{"compound": "SnSi7C8", "space_group": "P3m1", "method": "PBE0@PBE", "computed bandgap [eV]": 2.3}
{"compound": "hexagonal TaW4C5", "space_group": "P-6m2, No. 187", "system": "+4.5% equibiaxial strain in (0001), other strain components zero", "method": "DFT-PBE", "computed bandgap [eV]": 0.0}
{"compound": "hexagonal NaScF4", "space_group": "P-6, No. 174", "system": "+1% isotropic strain within the (11-20) plane", "method": "DFT-PBEsol", "computed bandgap [eV]": 6.0}
{"compound": "CoV2RuO6", "space_group": "R3", "system": "+1% biaxial strain in the (0001) plane", "method": "DFT-r2SCAN", "remark": "doubtful", "computed bandgap [eV]": 0.0}